Calculations on a substitutional platinum impurity at the tantalum site in TaN [P-62m, #189] (lowest of the nonequivalent sites, elemental-reference or zero-vacancy-energy bounds for the rich limits, equilibrium with other compounds disregarded) with r2SCAN (remark: not checked against measurements; may not be converged with the cell's size) yield a defect formation energy of dissolved Pt, Ta-rich chemical potentials, bulk Pt reference of 4.27 eV and a defect formation energy of dissolved Pt, N-rich chemical potentials, bulk Pt reference of 1.57 eV.
With HSE06, we obtain for C on Si's site near the interface of nitrided SiO2 on the polar faces of 4H-SiC (1.9 Å into the amorphous SiO2 from interface 2, the C face, (000-1), of 4H-SiC against nitrided SiO2, at a site bonded to 4 O) (remark: one site in one model; its rebonding leaves an atom further out short of a bond; involves a charge that breaks a bond of the interface's own) a net spin moment, q = -2 of 0.00 Bohr magnetons, a shortest bond length of the C atom, to O, charge state -2 of 1.209 Å and an IAO-based partial atomic charge on C at total charge -2 of 0.75 e.
Calculations on crystalline InGaZnO4 (R3m) at a substitutional Ce doping level of 1.4×10²¹/cm³ (Zn-site fraction 11.1%) (Ga and Zn ordered into separate layers, periodic impurities in the neutral charge state, lattice vectors from r2SCAN before doping, SOC off) with r2SCAN (remark: not checked against measurements) yield a mean energy of the minority-spin Ce f level in the conduction band (above the valence band edge) of 5.06 eV, a bottom of the minority-spin Ce f level in the conduction band (above the valence band edge) of 4.43 eV, a top of the minority-spin Ce f level in the conduction band (above the valence band edge) of 5.72 eV, a filling of the minority-spin Ce f level in the conduction band of 0.0 % and a share on Ce of the minority-spin Ce f level in the conduction band of 80 %.
Calculations on an In atom (bonded to 6 O; 2.41 Å from the defect) at interstitial H (charge +1; as a hydroxyl; nearest metals In at 2.4 Å, In at 2.4 Å, In at 2.8 Å, In at 2.9 Å and In at 2.9 Å) in amorphous In-Ga oxide (In:Ga = 3:1) with LAK on r2SCAN geometries (remark: such values missed their lab check, which had only other elements; a learned potential made the glass) yield a quadrupole coupling constant C_Q of ¹¹⁵In of 205 MHz.
With r2SCAN+rVV10, we obtain for Mg adatom on a freestanding 2H-MoSe2 monolayer a thermodynamically stable charge state with the Fermi level at mid-gap of 1 e.
Calculations on an O atom (bonded to O and Si of the surface) of adsorbed atomic O on α-cristobalite SiO2(101) with 4.9 Si-H per nm² (coverage 0.61 per nm²) with r2SCAN on r2SCAN+rVV10 geometries (remark: at best metastable, as a reacted form is lower; a bond of the surface opens; less sure, as electrons probably drifted into a level that the hole pulls down) yield a Q_Bader of O (final state, incl. core-hole charge) of -0.46 e and a core-hole-induced increase in the adsorbate's Bader electron count (overestimates CT) of 0.64.
With RPBE//rev-vdW-DF2, we obtain for HCl(ads) → Cl(ads) + H(ads) on Al/Rh-terminated RhAl(110) with a preadsorbed O coverage of 8.9 nm⁻² (supercell area of 1.01 nm²) (remark: not checked against measurements; the surface itself rearranges; an adsorbed state may be short-lived; only a state on top of the layer, and a chemisorbed one may have been missed; may include a further rebuilding of the surface) a reaction energy at infinite separation of the adsorbed species of -1.12 eV.
With r2SCAN, we obtain for a •N≡Ga3 dangling bond with an added F, near the interface of Si3N4 on polar-face GaN (Si3N4/GaN interface 2, nitrogen-polar (000-1) orientation of the GaN, 1.1 Å into the GaN) (remark: one site in one model; shallow levels aren't counted; a lower structure may be missing; the passivant doesn't stay bonded at the defect; the defect moves or rebonds away from this site) a preferred charge state in the p-type limit (Fermi level at the GaN VBM) of 0.00 e and a q(EF = E_CBM), GaN of -2 e.
With HSE06, we obtain for a Si vacancy near the Al2O3/Si(001) interface (4.6 Å into the Si from interface 2, the lower (001) face of Si against Al2O3, at a site bonded to 4 Si) (remark: one site in one model) a net spin moment, q = +1 of 1 Bohr magnetons, a d_min(Si–Si) across the vacancy, q = +1 of 2.77 Å and a Hirshfeld spin population of the most spin-polarized atom, Si, charge state +1 of 0.44 Bohr magnetons.
Calculations on Me2NH/RuO2(110) (clean surface) (undissociated, 0.85 molecules/nm²) with vdW-DF2 (remark: the same calculation in r2SCAN+rVV10 missed its lab check) yield an adsorption energy E_ads (negative = exothermic) of -1.95 eV.
Calculations on the reaction TiCpCl3(g) + 1/2 Si2Cl6(g) + 7/2 H2(g) → TiSi(s) + CpH(g) + 6 HCl(g) with rev-vdW-DF2 (remark: this method missed its lab check, putting depositions too far uphill) yield a ΔE_elec of reaction of 5.47 eV, a Gibbs reaction energy at 200 °C, all gases at 1 bar each of 4.02 eV, a Gibbs reaction energy at 300 °C, all gases at 1 bar each of 3.72 eV and a Gibbs reaction energy at 400 °C, all gases at 1 bar each of 3.42 eV.
Calculations on a substitutional nitrogen impurity at the oxygen site in MgO [Fm-3m, #225] (spin state with total moment 1 μB for defect charge +2 and 2 μB for defect charge +1) with DD-r2SCAN (remark: one charge is never the lowest (negative U); from an extrapolated curve; such values missed their lab check) yield a relaxation energy in charge state +2, from the equilibrium geometry of charge state +1 of 1.97 eV.
With r2SCAN ΔSCF on r2SCAN+rVV10 geometries, we obtain for a C atom (bonded to 2 H, C and Ga; one of 2 alike) of intact adsorbed GaEt3 on clean β-Si3N4(0001) surface (surface coverage 0.67 nm⁻²) (remark: its lab check passed, but had no case like this; the surface is metastable, as it has a lower form; partly dissociated, with a bond stretched by over 18%; at best metastable, as a reacted form is lower) a C 1s core-level binding energy (CLBE, from the surface's pre-adsorption vacuum level, aligned to one measured peak) of 289.85 eV.
With r2SCAN on HSE06 geometries, we obtain for Sn on Ga's site next to interstitial F in wurtzite GaN [P63mc] (charge +1, spin 1/2, about C1 symmetry, nucleus: N with 4 Ga at 1.93 to 1.96 Å, 2.74 Å from the atom with the most spin) a ¹⁴N NQCC of 0.20 MHz and a Voronoi spin population of the atom of 0.087 electrons.
With DD-PBE0 on HSE06 geometries, we obtain for a substitutional boron impurity at the carbon site complexed with a substitutional scandium impurity at the silicon site in 4H-SiC (4H polytype, charge -1, spin 1/2, on the hexagonal site of C and the quasi-cubic site of Si, about Cs symmetry, nucleus: Sc with 3 C at 2.11 to 2.15 Å and 1 B at 2.15 Å, part of the defect, 2.15 Å from the atom with the most spin) a Voronoi spin population of the atom of 0.199 electrons.
With r2SCAN+rVV10, we obtain for polar orthorhombic (Pca21) Hf0.75Zr0.25O2 with Y on 12.5% of the cation sites and compensating vacancies on 3.12% of the O sites (zero stress, one Hf21Zr7Y4O62 special quasirandom structure (SQS)) a mass density of 8.744 g/cm³ and an effective phonon frequency of the polar modes of 291 cm-1.
With PBE0-D3(BJ)//ωB97X-D3(BJ), we obtain for the oxidative addition Mo(CH2CHCHCH2)2(g) + NH3(g) → MoH(CH2CHCHCH2)2(NH2)(g) (remark: the same calculation in ωB97M-V missed its lab check on activation energies) an activation enthalpy at 298 K relative to the separated reactants on the triplet surface of 68.5 kJ/mol.
With rev-vdW-DF2, we obtain for Mo_Ti in C49-TiSi2(021) (Si termination, site depth 1.3 Å) (a < c < b axis convention) (remark: the real surface would probably be partly covered by its own adatoms) a h_Mo above the clean-surface top atomic plane of -1.43 Å, a Mo off-centering distance of 0.15 Å, a distance between Mo and the closest Si atom of 2.49 Å, an atoms-in-molecules (AIM) charge of molybdenum of 0.22 e and a Δr_max (host atoms) of 0.14 Å.
With transition-state theory with Eckart tunneling on PBE0-D3(BJ)//ωB97X-D3(BJ), we obtain for the gas-phase abstraction Co(acac)2 + O → Co(CH3C(O)CHC(CH2)O)(acac) + OH (acac: acetylacetonate) (remark: not checked against measurements; the pair may be trapped as a complex) a log10 of the rate constant in cm³ molecule⁻¹ s⁻¹ (100 °C, sextet path, high-pressure limit) of -12.7, a log10 of the rate constant in cm³ molecule⁻¹ s⁻¹ (200 °C, sextet path, high-pressure limit) of -12.6, a log10 of the rate constant in cm³ molecule⁻¹ s⁻¹ (300 °C, sextet path, high-pressure limit) of -12.5 and a log10 of the rate constant in cm³ molecule⁻¹ s⁻¹ (400 °C, sextet path, high-pressure limit) of -12.4.
With ωB97M-V//ωB97X-D3(BJ), we obtain for the gas-phase dissociation Co(CO)2(NO)(PMe3)⁻ → Co(CO)2(PMe3)⁻ + NO (remark: not checked against measurements; the double hybrid and the other functionals disagree; spin-contaminated) an energy of dissociation at 0 K of 1.79 eV.
Calculations on a substitutional germanium impurity at the selenium site in antimonselite (Sb2Se3) (at the 4c position, 3 × Sb at ⟨d⟩ = 2.87 Å) with r2SCAN+rVV10 with HSE06 band edges yield an ε(+2/+4) − Ev of 0.49 eV, an Ec − ε(+2/+4) of 0.92 eV, an ε(0/+2) − Ev of 0.59 eV, an Ec − ε(0/+2) of 0.82 eV, an ε(-2/0) − Ev of 0.98 eV and an Ec − ε(-2/0) of 0.43 eV.
With ωB97M-V/SMD//B3LYP-D4, we obtain for Ge-O bond cleavage of Ge(OH)F2-OSiH3 (model of SiGe oxide) by H2O2 in water, O-O bond of the H2O2 preserved (3 extra explicit H2O, [etchant] = 1 M, associative pathway) (remark: this method missed its lab check; no saddle was found, so a constrained structure stands in for it; in ωB97M-V/SMD it lies below a neighboring minimum, so is no barrier from that side) a Gibbs free energy of the first transition state (Ge-O bond formation) relative to the separated reactants at 25 °C of 23.8 kJ/mol.
With r2SCAN, we obtain for a substitutional iridium impurity at the aluminum site in GaAl7N8 [Cm, #8] (ordered-alloy cell, site 4b, N coordination number 4, mean interatomic distance to these N atoms 1.89 Å) a dNN(Ir–N) at q = +2 of 1.94 Å, an off-center distance of the Ir dopant, charge state +2 of 0.16 Å, a dNN(Ir–N) at q = +1 of 2.00 Å, an off-center distance of the Ir dopant, charge state +1 of 0.19 Å, a dNN(Ir–N) at q = 0 of 2.06 Å and an off-center distance of the Ir dopant, charge state 0 of 0.13 Å.
With ωB97M-V/SMD//B3LYP-D4 with 12 explicit outer waters and a learned potential's vibrations, we obtain for the aqueous conversion of [Ge(C4H5O5)(OH)3] (trigonal bipyramidal, singlet, ligand bound by 1 alcohol O and 1 carboxyl O, protonated at carboxyl O ×2) to [Ge(C4H4O5)(OH)2(H2O)] (trigonal bipyramidal, singlet, ligand bound by 1 alcohol O and 1 carboxyl O, protonated at carboxyl O) (balanced by liquid water; ligand, in any protonation state: L-malate) (remark: not checked against measurements; unsure by about 10 kJ/mol) a standard Gibbs energy change at 25 °C of 2.0 kJ/mol.
Calculations on a Ga atom (bonded to 4 O; 3.41 Å from the defect) at an O vacancy holding two H (charge +2; as one H on metal and a hydroxyl; the missing O was bonded to 1 In and 2 Zn; nearest metals Zn at 1.9 Å, Zn at 2.0 Å, In at 2.1 Å, In at 3.3 Å and Ga at 3.4 Å) in amorphous 3:1:2 indium-gallium-zinc oxide with r2SCAN (remark: such values missed their lab check; a learned potential made the glass) yield a C_Q(⁷¹Ga) of 21.3 MHz and an asymmetry parameter η of the electric field gradient tensor of 0.20.
With DD-r2SCAN, we obtain for Ga on Al's site next to S on N's site in wurtzite AlN [P63mc] (in its lowest form at each charge) (remark: not checked against measurements) a lowest principal value of the force dipole tensor at defect charge q = -1, Fermi level at the top of the valence band (positive when it dilates the crystal) of 24.4 eV, a second-largest principal value of the elastic dipole tensor Pij at q = -1 with the Fermi level at the valence band edge (positive sign for expansion) of 28.6 eV and a largest elastic dipole eigenvalue at charge -1, Fermi energy at the valence-band maximum (positive if the lattice expands) of 28.7 eV.
With transition-state theory on rev-vdW-DF2//r2SCAN+rVV10, we obtain for the reaction SiH4(g) → SiH3* + H* (dissociative adsorption; SiH3 goes to the Ga atom and H to the Sb atom) at two bonded surface atoms (bare Ga and bare Sb) on clean GaSb(110) (1.58 nm² cell) (remark: r2SCAN+rVV10 missed its lab check on barriers) a log₁₀ of the rate of crossing the barrier from the gas, per free site, in s⁻¹, at p = 1 Torr and T = 400 °C of -3.0, a log₁₀ of the rate of crossing the barrier from the gas, per free site, in s⁻¹, at p = 1 Torr and T = 550 °C of -1.7, a log₁₀ of the rate of crossing the barrier from the gas, per free site, in s⁻¹, at p = 1 Torr and T = 700 °C of -0.8, a common logarithm of the rate constant in s⁻¹ for the adsorbed reactant to cross the barrier at 400 °C of 4.2 and a common logarithm of the rate constant in s⁻¹ for the adsorbed reactant to cross the barrier at 550 °C of 5.7.
With r2SCAN+rVV10, we obtain for an O atom (bonded to H and Si, and to Hf of the surface; donating an H bond to O) of intact adsorbed SiMe3(OH) on amorphous HfO2 with 6.7 OH per nm² (coverage 0.84 per nm²) (remark: one small patch, and a learned potential made the glass) a d(O–H) of 1.01 Å, a d(O–Si) of 1.68 Å, a distance from adsorbate O to the bonded surface Hf atom of 2.32 Å, a H···O distance as donor D in D–H···O of 1.68 Å and a height relative to the topmost heavy atom of the surface before adsorption of -0.9 Å.
With HSE06 on r2SCAN geometries, we obtain for a Ga atom (bonded to 4 O; 3.23 Å from the defect) at interstitial H (charge +1; as a hydroxyl; nearest metals Ga at 2.5 Å, In at 2.6 Å, In at 2.7 Å, Ga at 2.9 Å and Zn at 3.0 Å) in amorphous 1:1:2 indium-gallium-zinc oxide (remark: such values missed their lab check; a learned potential made the glass) a C_Q(⁷¹Ga) of 11.3 MHz.
Calculations on a single Sn adatom on F-terminated Si(111) (one F per surface Si atom) with HSE06//r2SCAN+rVV10 (remark: the same calculation in r2SCAN+rVV10 missed its lab check on barriers; the adatom is metastable, as it's lower once it enters or rearranges the surface; it may sink or react before it hops; an idealized termination) yield an activation energy for adatom hopping along the easiest direction of 0.219 eV.
With PBEsol on r2SCAN+rVV10 geometries, we obtain for a wurtzite Al0.67Sc0.33N(0001) film sandwiched between two Mo(110) electrodes under short-circuit boundary conditions (8 cation planes thick, ordered alloy with zigzag chains of the rarer cation, bcc Mo strained to fit the film, abrupt single-domain model, with Hf in place of all the outermost cations at its top interface, polarized away from the top interface) (remark: not checked against measurements) a change in electron barrier height at the top interface relative to the stoichiometric interface of -0.09 eV.
With r2SCAN, we obtain for a substitutional titanium impurity at the lanthanum site in hexagonal La2O3 (spin state with total moment 1 μB for defect charge 0 and 0 μB for defect charge -1, metastable form of the defect at charge -1) (remark: such energies were too low in their lab check) a vertical optical ionization energy, electron to the conduction band, initial charge state -1 of 0.93 eV.